Calculated properties

W$_6$Os$_7$ (space group No. 166), on the lattice of W6Fe7; DFT-HSE06; density of states within about 0.4 eV of the Fermi energy 0.520 states/eV per atom
t-ZrO$_2$, +0.75% shear strain between [001] and [110]; DFT-HSE06 (remark: doubtful); harmonic mean of the directional hole effective masses 1.221 mₑ
In$_4$Al$_2$P$_3$Sb$_2$As (space group No. 146), -2.25% biaxial strain in the (10-10) plane; evGW@r2SCAN; computed VBM–CBM gap 0.48 eV
stishovite (SiO$_2$) (space group No. 136); RPA@r2SCAN; heat of formation -2.95 eV/atom [measured: formation enthalpy -874.4 kJ/mol (stishovite, 298 K)]
Mg$_3$CdZn$_2$Se$_6$ (space group No. 8); DFT-HSE06; crystallographic density D$_x$ 4.262 g cm⁻³; average nearest-neighbor distance 2.520 angstrom; lattice parameter a 15.40 angstrom; cell parameter along the b axis 4.166 angstrom; lattice parameter c 9.942 angstrom; lattice parameter β (conventional cell) 105.3 °
S (space group No. 20); TASK; harmonic mean of the directional hole effective masses 1.141 mₑ
C$_7$H$_8$S (space group No. 4), +3.6% biaxial strain in the (010) plane, other dimensions held; rVV10; electron effective mass m* 1.46 mₑ
Pb$_3$MgS$_4$ (space group No. 65); mBJ (remark: doubtful); electron effective mass m* 0.30 mₑ
In3B2As2Sb3 (space group Cm); DFT (LDA); density of states within about 0.2 eV of the Fermi energy 0.085 states/eV per atom
Ga3AlTeSe3 (space group P3m1); HSE06+D3; computed VBM–CBM gap 1.45 eV
SrO$_4$ (space group No. 10); r2SCAN+D3(BJ); V/N 14.6 Å³ per atom
Mg3Cd5S8 (space group R3m); DFT-PBEsol; electron effective mass m* 0.17 mₑ